compound  system  theory  remark  thermochemical threshold energy at 0 K [eV]
the gas-phase dissociative ionization e⁻ + Mo(C4H6)(CO)2 → Mo(C4H6)(CO)⁺ + CO + 2 e⁻  ligand: butadiene  r²SCAN-D4//ωB97X-D3(BJ)  not checked against measurements; a ground state's spin is unsure  8.82
dissociative electron ionisation of an isolated SiH(NH₂) molecule giving neutral Si(NH₂), H⁺ and 2 outgoing electrons  -  r²SCAN-D4//ωB97X-D3(BJ)  not checked against measurements  16.66
the gas-phase dissociative electron attachment e⁻ + Ru(MeCp) → Ru⁻ + MeCp  -  r²SCAN-D4//ωB97X-D3(BJ)  not checked against measurements; an atom's spin-orbit lowering may be too small  2.23
the gas-phase ion-pair formation e⁻ + SnMe3(iPr) → SnMe3⁻ + iPr⁺ + e⁻  -  B2GP-PLYP-D3(BJ)//ωB97X-D3(BJ)  not checked against measurements  8.41